Computed values

- orthorhombic CoAg₂Cu intermetallic (space group Pmm2, no. 25), under an applied pressure of 9 GPa: WC net spin moment 0.4 Bohr magnetons per atom